Calculated properties

DFT (r2SCAN) run on PtPd₃Sb₂ in Cmc2₁, orthorhombic finished: formation energy = -0.4 eV/atom
r2SCAN+rVV10 run on K3La3HfS8 in R-3m finished: formation energy = -2.1 eV/atom
r2SCAN+U+rVV10 run on Co₂PoO₃Cl₂ in P2₁/m, monoclinic finished: formation energy = -1.1 eV/atom
DFT (r2SCAN) run on AgPt₄La₂P₃ in P4̄m2, tetragonal finished: formation energy = -1.0 eV/atom
DFT (r2SCAN) run on ZnCuHf₂ in Amm2, orthorhombic finished: formation energy = -0.2 eV/atom
r2SCAN+rVV10 run on ZrI2Br in Ama2 finished: formation energy = -1.3 eV/atom
r2SCAN+rVV10 run on LiCsAs in C2/m, monoclinic finished: formation energy = -0.6 eV/atom
DFT (r2SCAN) run on Pd₅IrTi₂ in Pbam, orthorhombic finished: formation energy = -0.6 eV/atom
DFT (r2SCAN) run on Ag₂Cu₂Pd₅ in P1̄, triclinic finished: formation energy = 0.0 eV/atom
r2SCAN+rVV10 run on C₇H₁₀N₂O₂ in P1̄, triclinic finished: formation energy = -0.3 eV/atom
DFT (r2SCAN) run on Pd₄MgCa₂Ge₃ in P4̄m2, tetragonal finished: formation energy = -0.7 eV/atom
DFT (r2SCAN) run on Li3LaSm2Se6 in C2/m finished: formation energy = -1.9 eV/atom